AgC2N3 (space group Pnma), at 2 GPa
functional: PBEsol
computed lowest direct bandgap: 3.209 eV

Sc8BiSbTe6 (space group Fmm2)
functional: HISS
near-Fermi-level density of states (DOS, window half-width ≈ 0.4 eV): 0.395 states/eV per atom

cubic Ta2Mg2O7 (space group #227)
functional: HSE06
average volume per atom: 12.0 Å^3/atom

tetragonal AlKMg2Te4 (space group #121)
functional: r2SCAN
average volume per atom: 34.4 Å^3/atom

hexagonal Al2Au3La (space group #191)
functional: PBEsol+SOC
computed VBM–CBM gap: 0.00 eV

rhombohedral Sn4Pd3 (space group #166)
functional: vdW-DF2
ΔE_f: -0.30 eV atom⁻¹

monoclinic Pb2Ga4Ca3 (space group #12)
functional: PBEsol
average Pb-site bond length (3 nearest neighbors): 2.831 Å

Y4CoCuS2 (space group Amm2), +3% biaxial strain in the (001) plane
functional: HSE06
near-Fermi-level density of states (DOS, window half-width ≈ 0.2 eV): 0.409 states/eV per atom